r2SCAN predicts that tetragonal AgHoSe2 (I41md) has a hole eff. mass (ab plane) of 0.34 m_0 and a mh* (∥ c) of 3.3 m_0.
r2SCAN gives RbCdPdF6 (Imma) an effective hole mass parallel to b of 1.9 m_0, a mh* (∥ c) of 6.1 m_0 and an effective mass of holes in the a direction of 13 m_0.
r2SCAN predicts that tetragonal Ga4Pb4GeS12 (P-421c) has a hole eff. mass (ab plane) of 18 m_0 and a mh* (∥ c) of 3.7 m_0.
r2SCAN gives triclinic potassium metaarsenate (KAsO3) (P-1) a hole effective mass along [110] of 6.9 m_0 and a hole effective mass along a direction 4° from [1−10] of 44 m_0.
r2SCAN+U+rVV10 predicts that triclinic TiSrCsI6 (P1) has an effective mass of holes at 14° to the bc-plane normal of 2.4 m_0, a mh* (13° from c) of 4.8 m_0 and a mh* (5° from b*) of 18 m_0.
r2SCAN+rVV10 gives triclinic C12H13Br2N3Pd (P-1) a hole effective mass along a direction 4° from [1−10] of 8.9 m_0 and a hole effective mass at 13° from the normal to the ab plane of 24 m_0.
r2SCAN+rVV10 predicts that La2Mn2Se5 (Ima2) has a mh* (∥ c) of 0.23 m_0 and an effective hole mass parallel to b of 0.75 m_0.
r2SCAN+U gives YVSbO6 (Cc) a hole eff. mass (8° from a) of 8.7 m_0, an effective hole mass parallel to b of 16 m_0 and a hole effective mass at 8° from the normal to the ab plane of 36 m_0.
r2SCAN+rVV10 predicts that triclinic C20H20CdN2O8 (P-1) has a mh* (8° from b*) of 28 m_0 and a hole eff. mass (26° from a) of 50 m_0.
r2SCAN predicts that corundum (alumina) has a hole eff. mass (ab plane) of 4.7 m_0 and a mh* (∥ c) of 2.1 m_0.
r2SCAN+U gives monoclinic MnMg2Ba2F10 (C2/m) an effective hole mass parallel to b of 15 m_0 and an effective mass of holes in the a direction of 43 m_0.
r2SCAN+rVV10 gives monoclinic CrKAs2OSe6 (C2) a hole effective mass at 24° from the normal to the ab plane of 1.9 m_0, a hole effective mass along a direction 9° from [10−1] of 4.4 m_0 and an effective hole mass parallel to b of 6.6 m_0.
r2SCAN+rVV10 gives Fr2VSe2S (C2/m) an effective hole mass parallel to b of 2.4 m_0 and a mh* (8° from c) of 34 m_0.
r2SCAN predicts that orthorhombic RhSbO4 (Imma) has an effective mass of holes in the a direction of 1.9 m_0, an effective hole mass parallel to b of 8.1 m_0 and a mh* (∥ c) of 36 m_0.
r2SCAN gives triclinic KAgS2O8 (P-1) a hole effective mass along a direction 9° from [110] of 2.4 m_0, a hole effective mass along a direction 20° from [1−10] of 7.0 m_0 and a mh* (12° from c) of 12 m_0.
r2SCAN+rVV10 gives K2SrMgCl6 (P21/c) a hole effective mass at 16° from the normal to the ab plane of 6.9 m_0, a hole eff. mass (16° from a) of 17 m_0 and an effective hole mass parallel to b of 20 m_0.
r2SCAN+rVV10 gives monoclinic RhFr3Cl6 (C2/m) an effective hole mass parallel to b of 11 m_0, a hole eff. mass (2° from a) of 16 m_0 and a hole effective mass at 2° from the normal to the ab plane of 40 m_0.
r2SCAN predicts that tetragonal W2AmNaO8 (I-4) has a hole eff. mass (ab plane) of 29 m_0.
r2SCAN+rVV10 gives orthorhombic Pb4SrSe5 (Immm) an effective hole mass parallel to b of 0.18 m_0, an effective mass of holes in the a direction of 0.24 m_0 and a mh* (∥ c) of 0.43 m_0.
r2SCAN gives monoclinic AgZrB2O6 (C2/c) a mh* (2° from c) of 1.9 m_0, an effective mass of holes at 2° to the bc-plane normal of 6.2 m_0 and an effective hole mass parallel to b of 38 m_0.
r2SCAN+rVV10 gives Ca4AsTe2Cl (P2/m) an effective hole mass parallel to b of 0.44 m_0, a hole effective mass along a direction 5° from [101] of 0.48 m_0 and a hole effective mass along a direction 5° from [10−1] of 1.3 m_0.
r2SCAN+rVV10 gives orthorhombic UAuNaTe3 (Cmcm) a mh* (∥ c) of 1.5 m_0 and an effective mass of holes in the a direction of 1.8 m_0.
r2SCAN predicts that monoclinic Cd2P3I (C2/c) has a hole effective mass at 7° from the normal to the ab plane of 0.44 m_0, a hole eff. mass (7° from a) of 0.82 m_0 and an effective hole mass parallel to b of 1.2 m_0.
r2SCAN predicts that sarabauite CaSb10O10S6 has an effective hole mass parallel to b of 1.5 m_0, a mh* (7° from c) of 3.2 m_0 and an effective mass of holes at 7° to the bc-plane normal of 15 m_0.